{"formula": "Mo", "sg": "Im-3m", "case": "ordered alloy with Ru on 1 of 16 Mo sites, neutral Mo15Ru cell of symmetry Pm-3m, in tension along [100], other stresses relaxed", "xc": "r2SCAN", "transverse strain (along [010], at 12.5% tensile strain) [%]": -3.5, "transverse strain (along [010], at 13.8% tensile strain) [%]": -4.0, "transverse strain (along [010], at 15% tensile strain) [%]": -4.5}